DFT results

crystal; symmetry; case; functional; remark; result
tetragonal YScCu; P4/nmm; neutral Cu antisite on the Sc site (Cu_Sc), 24-atom cell, from the pure elements; HSE06 hybrid DFT; doubtful: it includes the strain energy of another functional's geometry; formation energy 0.72 eV
tetragonal PbTiO₃; -; Cr at the Ti position (Cr_Ti), 1 in 8; r2SCAN meta-GGA; doubtful; substitution energy 4.26 eV
ZrV2N4; Cmcm; -; r2SCAN+D3(BJ); -; density of states within about 0.4 eV of the Fermi level 0.524 states/eV per atom
hexagonal BaPd₂Ga; P6₃/mmc; -; r2SCAN meta-GGA; -; "lattice constant a 4.426 Å; lattice constant c 11.17 Å; density 7.361 g/cm³; mean distance to the nearest neighbour 2.772 Å; shortest distance between two atoms 2.602 Å"